[optB88-vdW//rev-vdW-DF2] SiCl on the Si-terminated (110) surface of Mo₃Si precovered with 8.9 C/nm², 1.35 nm² cell (remark: the same calculation in rev-vdW-DF2 missed its lab check on clean surfaces; the surface itself rearranges; the layer rearranges into a higher form than its reference, and a lower one may exist; may include a further rebuilding of the surface): E_f [SiH₄(g)/HCl(g)/H₂(g) reference] = -0.80 eV
[r2SCAN+rVV10 + harmonic transition-state theory on rescaled rev-vdW-DF2 geometries and vibrations] N out-diffusion at the stepped Mo(321) surface, the most weakly bound atom of an adsorbed layer of 10.8 N atoms/nm² (6 per cell), with the others left on the surface, from its most stable site up to 2.15 Å deep to that on the surface (remark: not checked against measurements; metastable, as a structure with another adatom moved lies lower; a whole plane shifted sideways, so it may depend on the slab's size): decadic logarithm of the 200 °C rate coefficient in s⁻¹ = -2.4, decadic logarithm of the 300 °C rate coefficient in s⁻¹ = 0.3, decadic logarithm of the 400 °C rate coefficient in s⁻¹ = 2.2